monoclinic FeMnPtNi (P2/m, no. 10) | DFT (PBEsol) (remark: not the ground state) | mass per unit volume 12.40 g/cm³ | average nearest-neighbor distance 2.561 angstrom | unit-cell edge length a 4.406 angstrom | lattice constant b 2.614 angstrom | c 4.468 angstrom | ∠(a, c) of the conventional cell 108.5 degrees
cubic TiF (Fm-3m, no. 225), at 10 GPa | DFT-LDA | mass per unit volume 5.362 g/cm³ | average nearest-neighbor distance 2.180 angstrom | shortest Ti–X distance (X any atom) 2.180 angstrom
hexagonal Mo₃TaS₈ (P-6m2, no. 187) | PBE+D3(BJ) | mass per unit volume 5.693 g/cm³ | average nearest-neighbor distance 2.416 angstrom | unit-cell edge length a 3.188 angstrom | c 24.03 angstrom | avg. NN distance at the Ta site (6 neighbors) 2.442 angstrom
monoclinic LaTaO₄ (P2/c, no. 13) | DFT (PBE) | mass per unit volume 7.554 g/cm³ | average nearest-neighbor distance 2.018 angstrom | unit-cell edge length a 5.343 angstrom | lattice constant b 5.771 angstrom | c 5.511 angstrom | ∠(a, c) of the conventional cell 96.77 degrees
tetragonal CuAl₃ (I4/mmm, no. 139) | DFT (PBE) | mass per unit volume 3.934 g/cm³ | average nearest-neighbor distance 2.783 angstrom | unit-cell edge length a 3.937 angstrom | c 7.872 angstrom | avg. NN distance at the Cu site (12 neighbors) 2.783 angstrom
orthorhombic PtAu₄ (Immm, no. 71) | DFT (PBEsol) | mass per unit volume 19.71 g/cm³ | average nearest-neighbor distance 2.832 angstrom | unit-cell edge length a 2.893 angstrom | lattice constant b 4.000 angstrom | c 14.32 angstrom | avg. NN distance at the Au site (12 neighbors) 2.864 angstrom
tetragonal Co₁₂ZnAl₃ (P4/mmm, no. 123) | DFT (PBE) | mass per unit volume 7.742 g/cm³ | average nearest-neighbor distance 2.525 angstrom | unit-cell edge length a 3.578 angstrom | c 14.30 angstrom | avg. NN distance at the Co site (12 neighbors) 2.529 angstrom
rhombohedral ZrTi₂Ta₂N₅ (R3m, no. 160) | r2SCAN meta-GGA | mass per unit volume 9.790 g/cm³ | average nearest-neighbor distance 2.171 angstrom | unit-cell edge length a 3.087 angstrom | c 38.15 angstrom | avg. NN distance at the Ta site (6 neighbors) 2.194 angstrom
rhombohedral Ga₄BAs₂Sb₃ (R3m, no. 160) | DFT (PBE) | mass per unit volume 5.316 g/cm³ | average nearest-neighbor distance 2.448 angstrom | unit-cell edge length a 4.132 angstrom | c 51.01 angstrom | avg. NN distance at the B site (4 neighbors) 2.389 angstrom
blue gold (AuIn₂) | DFT (PBEsol) | mass per unit volume 10.15 g/cm³ | average nearest-neighbor distance 2.830 angstrom | unit-cell edge length a 6.535 angstrom | avg. NN distance at the In site (4 neighbors) 2.830 angstrom [experimental value: density = 10.3 g/cm³, a = 6.515 Å (fluorite type)]
rhombohedral LiPd₄CuAl₂ (R-3m, no. 166) | DFT (PBEsol) | mass per unit volume 8.581 g/cm³ | average nearest-neighbor distance 2.578 angstrom | unit-cell edge length a 4.220 angstrom | c 20.70 angstrom | avg. NN distance at the Cu site (14 neighbors) 2.759 angstrom
trigonal GeSSe (P3m1, no. 156) | PBE+D3(BJ) | mass per unit volume 4.896 g/cm³ | average nearest-neighbor distance 2.479 angstrom | unit-cell edge length a 3.506 angstrom | c 5.852 angstrom | avg. NN distance at the Ge site (6 neighbors) 2.493 angstrom [experimental value: GeSSe (α): density = 4 g/cm³]
trigonal AlBNAs (P3m1, no. 156) | rev-vdW-DF2 | mass per unit volume 3.554 g/cm³ | average nearest-neighbor distance 1.961 angstrom | unit-cell edge length a 2.971 angstrom | c 15.49 angstrom | avg. NN distance at the As site (3 neighbors) 2.339 angstrom
C15 ZrFe₂ (Fd-3m, no. 227), -1.5% uniaxial strain along [110] | DFT (PBEsol) | mass per unit volume 8.131 g/cm³ | average nearest-neighbor distance 2.571 angstrom | shortest Zr–X distance (X in the first shell) 2.845 angstrom | distance from Zr to its farthest first-shell neighbor 3.009 angstrom | average lateral strain 0.454 % [experimental value: unstrained ZrFe2 (C15 Laves, Fd-3m): density = 7614 kg/m³ (polycrystal, theoretical density from lattice constant, XRD)]
cubic FeSb₃ (Im-3, no. 204) | DFT (PBE) | mass per unit volume 7.224 g/cm³ | average nearest-neighbor distance 2.553 angstrom | unit-cell edge length a 9.183 angstrom | avg. NN distance at the Fe site (6 neighbors) 2.553 angstrom [experimental value: a = 9.212 Å (skutterudite)]
cubic Si₃N₄, -1.5% biaxial strain in the (001) plane | r2SCAN meta-GGA | mass per unit volume 4.114 g/cm³ | average nearest-neighbor distance 1.787 angstrom | shortest Si–X distance (X in the first shell) 1.760 angstrom | distance from Si to its farthest first-shell neighbor 1.888 angstrom | strain perpendicular to the (001) plane 1.070 % [experimental value: unstrained Si3N4 (γ, spinel, Fd-3m): density = 4.03 g/cm³]
monoclinic Ta₂SnS₆ (C2/m, no. 12) | PBE+D3(BJ) | mass per unit volume 6.260 g/cm³ | average nearest-neighbor distance 2.503 angstrom | unit-cell edge length a 11.42 angstrom | lattice constant b 3.212 angstrom | c 10.21 angstrom | ∠(a, c) of the conventional cell 107.6 degrees
tetragonal Li₄Ti₂SnSiO₁₀ (P-4m2, no. 115) | DFT (PBEsol) | mass per unit volume 3.623 g/cm³ | average nearest-neighbor distance 1.824 angstrom | unit-cell edge length a 6.641 angstrom | c 4.472 angstrom | avg. NN distance at the Sn site (4 neighbors) 1.943 angstrom
TiSe2 (Pa-3), at 2 GPa | PBE+D3(BJ) | mass per unit volume 5.723 g/cm³ | average nearest-neighbor distance 2.551 angstrom | shortest Ti–X distance (X any atom) 2.551 angstrom [experimental value: TiSe2 (hexagonal, P-3m1) at ambient pressure: density = 5.26 g/cm³]
orthorhombic TaVN₂ (Imm2, no. 44) | DFT (PBEsol) | mass per unit volume 11.27 g/cm³ | average nearest-neighbor distance 2.120 angstrom | unit-cell edge length a 2.846 angstrom | lattice constant b 5.501 angstrom | c 4.893 angstrom | avg. NN distance at the Ta site (6 neighbors) 2.142 angstrom
tetragonal Li₂ZnSnS₄ (I-42m, no. 121) | DFT (PBE) | mass per unit volume 3.119 g/cm³ | average nearest-neighbor distance 2.396 angstrom | unit-cell edge length a 5.472 angstrom | c 11.60 angstrom | shortest Sn–X distance (X any atom) 2.433 angstrom [experimental value: Li2ZnSnS4 (phase not stated): density = 3.173 g/cm³ (calculated from X-ray cell)]
trigonal Ga₃P₂Sb (P3m1, no. 156) | DFT (PBEsol) | mass per unit volume 4.771 g/cm³ | average nearest-neighbor distance 2.396 angstrom | unit-cell edge length a 4.005 angstrom | c 9.844 angstrom | avg. NN distance at the P site (4 neighbors) 2.403 angstrom
cubic perovskite SrSnO₃ | DFT (PBEsol) | mass per unit volume 6.305 g/cm³ | average nearest-neighbor distance 2.199 angstrom | unit-cell edge length a 4.061 angstrom | avg. NN distance at the Sn site (6 neighbors) 2.031 angstrom [experimental value: SrSnO3 (orthorhombic, Pnma): density = 6.56 g/cm³ (powder, X-ray density)]
monoclinic Ir₃Al₄ (C2/m, no. 12) | DFT (PBEsol) | mass per unit volume 9.692 g/cm³ | average nearest-neighbor distance 2.511 angstrom | unit-cell edge length a 11.89 angstrom | lattice constant b 4.054 angstrom | c 5.034 angstrom | ∠(a, c) of the conventional cell 104.9 degrees
rhombohedral Ga₂AsN₃ (R3, no. 146) | r2SCAN meta-GGA | mass per unit volume 5.649 g/cm³ | average nearest-neighbor distance 1.949 angstrom | unit-cell edge length a 5.896 angstrom | c 15.02 angstrom | avg. NN distance at the As site (4 neighbors) 2.070 angstrom
β-pyrochlore CsW₂O₆, +2% biaxial strain in the (001) plane | DFT (PBEsol) | mass per unit volume 7.016 g/cm³ | average nearest-neighbor distance 2.078 angstrom | shortest O–X distance (X in the first shell) 1.929 angstrom | distance from O to its farthest first-shell neighbor 1.957 angstrom | strain perpendicular to the (001) plane -1.450 %
HfZrCN (P3m1) | DFT (PBE) | mass per unit volume 9.579 g/cm³ | average nearest-neighbor distance 2.335 angstrom | unit-cell edge length a 3.187 angstrom | c 5.828 angstrom | avg. NN distance at the Zr site (6 neighbors) 2.362 angstrom
trigonal TaMoSTe₃ (P3m1, no. 156) | rev-vdW-DF2 | mass per unit volume 7.896 g/cm³ | average nearest-neighbor distance 2.659 angstrom | unit-cell edge length a 3.511 angstrom | c 13.63 angstrom | avg. NN distance at the Ta site (6 neighbors) 2.645 angstrom
tetragonal CdPbO₂ (P4mm, no. 99) | PBE+D3(BJ) | mass per unit volume 8.229 g/cm³ | average nearest-neighbor distance 2.268 angstrom | unit-cell edge length a 4.268 angstrom | avg. NN distance at the Pb site (4 neighbors) 2.407 angstrom
trigonal Sn₂Mo₂SSe₇ (P3m1, no. 156) | rev-vdW-DF2 | mass per unit volume 6.157 g/cm³ | average nearest-neighbor distance 2.620 angstrom | unit-cell edge length a 3.613 angstrom | c 24.20 angstrom | avg. NN distance at the Mo site (6 neighbors) 2.572 angstrom
rhombohedral Zn₅Sb (R32, no. 155) | DFT (PBEsol) | mass per unit volume 6.699 g/cm³ | average nearest-neighbor distance 2.607 angstrom | unit-cell edge length a 4.403 angstrom | c 19.88 angstrom | avg. NN distance at the Zn site (12 neighbors) 3.004 angstrom
hexagonal Ba₃C (P6₃/mcm, no. 193) | DFT (PBEsol) | mass per unit volume 3.990 g/cm³ | average nearest-neighbor distance 2.741 angstrom | unit-cell edge length a 7.540 angstrom | c 7.168 angstrom | avg. NN distance at the C site (6 neighbors) 2.741 angstrom